Computed values

Compound & Space group & Case & Functional & Remark & Defect formation enthalpy with the Fermi energy at midgap [eV] \\
\hline
HfSnO4 & Cmmm & Al on Hf's site, in the growth that favours it most & r2SCAN with HSE06 band edges & further charges may be stable & 1.13 \\
ordered Mg0.25Cd0.5Zn0.25O & Imma, no. 74 & Li substituting for Cd, 4a position (0, 0, 0), optimal growth conditions for forming this defect & r2SCAN with HSE06 band edges & further charges may be stable & 0.56 \\
CuLa3O2S3 & Pnma, no. 62 & F substituting for O, growth environment most conducive to this defect, lattice site 4c (0.43, 0.25, 0.49) & r2SCAN with HSE06 band edges & further charges may be stable & 0.15 \\
TaYBa2O6 & I4/m, no. 87 & La substituting for Ba, in the growth regime where the defect forms most readily & r2SCAN with HSE06 band edges & further charges may be stable & -0.89 \\
Cd4OS3 & Pmn21 & O vacancy, in the growth that favours it most & r2SCAN with HSE06 band edges & further charges may be stable & 0.35 \\
InYF6 & Fm-3m, no. 225 & F self-interstitial, in the growth regime where the defect forms most readily & r2SCAN with HSE06 band edges & - & 0.14 \\
Al2Ca3O6 & I4/mmm, no. 139 & Fe substituting for Al, in the growth regime where the defect forms most readily & r2SCAN with HSE06 band edges & - & 0.17 \\
SnPbTe2 & R3m, no. 160 & Pb self-interstitial, in the growth regime where the defect forms most readily & r2SCAN+rVV10 with HSE06 band edges & further charges may be stable & 0.92 \\
ScSr2SbO6 & P2_1/c, no. 14 & W substituting for Sb, in the growth regime where the defect forms most readily & r2SCAN with HSE06 band edges & further charges may be stable & -0.82 \\
AgBaSF & P4/nmm, no. 129 & S antisite on the F site, in the growth regime where the defect forms most readily & r2SCAN with HSE06 band edges & - & 1.79 \\
Ba3In2O6 & I4/mmm & interstitial H, in the growth that favours it most & r2SCAN with HSE06 band edges & - & -0.03 \\
dolomite CaMgC2O6 & - & Co substituting for Mg, in the growth regime where the defect forms most readily & r2SCAN with HSE06 band edges & - & 0.03 \\